Simulation summary

formula	symmetry	case	theory	remark	result
FeMn2CdTe4	I-42m	-	HSE06	-	calculated smallest direct gap 2.41 eV; calculated SOC-corrected band gap 2.36 eV
WZn3N4	P63mc	start: r²SCAN	G₀W₀@r²SCAN	-	min. Eg^dir (G0W0, r2SCAN start) 4.00 eV; lowest direct bandgap relative to the fundamental bandgap (one-shot GW from r2SCAN) 0.12 eV
Nd8O9Se3	C2/m	-	HSE06	4f levels left out	calculated E_gap 3.28 eV
Ti2GeO6	P42/mnm	-	HSE06	-	magnetic moment per atom 0.00 μ_B/atom
Bi2Pt2RhTe4	P-3m1	-	r²SCAN+rVV10	-	exfoliation energy per unit area 31.1 meV Å⁻²; exfoliation energy without dispersion correction 8.2 meV Å⁻²
Rh2Ce2O7	Fd-3m	(110) surface plane	r2SCAN	-	ionization potential 3.85 eV
Ga12SbAs2P9	P31m	-	HSE06	-	calculated smallest direct gap 1.76 eV; calculated SOC-corrected band gap 1.68 eV
Bi2OSe2	P4/nmm	(001) surface plane	HSE06, as a correction to r²SCAN+rVV10	-	IP_HSE06 5.44 eV; HSE06 electron affinity of the most stable surface 4.43 eV
Ba2Sr3O9	P1	-	derived from HSE06, and from the study of self-trapping (r²SCAN, with the carrier's self-interaction removed), with any spin-orbit correction	-	calculated band gap (including any spin-orbit correction) minus the self-trapped hole level depth 2.14 eV
FeSbSe	P21/c	-	r²SCAN+rVV10	-	V/N 17.8 Å^3/atom
Mo3NaSe3	Pnma	-	r²SCAN+rVV10	-	magnetic moment per atom 0.00 μ_B/atom
Cs2Ba25Ti2O28	P4mm	-	r²SCAN+rVV10	-	density 5.18 g/cm³; cohesive energy 5.35 eV/atom
Co4Cu3CsGe2O12	C2/m	-	r²SCAN+U	-	maximum local moment m_max 1.01 Bohr magnetons; magnetization 0.00 T
In14MnMgLiAs16	Fmm2	(010) surface plane	r2SCAN	on the first side of (010), O next to In, H to As	r²SCAN barrier height Eb for dissociative chemisorption of gaseous H2O 0.30 eV; dissociation barrier of adsorbed H2O (r2SCAN) 1.09 eV; r2SCAN transition-state energy for H2O dissociation 0.3 eV; r²SCAN co-adsorption energy of adjacent H2O fragments 0.09 eV
Ba3Bi2O8	R-3m	-	PBEsol	-	density 6.73 g/cm³; formation energy with respect to competing phases 124 meV per atom
CuSiO3	Pmma	-	r²SCAN+rVV10	-	maximum local moment m_max 0.71 Bohr magnetons; magnetization 0.00 T; energy of the lowest non-ferromagnetic order relative to the ferromagnetic state -3 meV per magnetic atom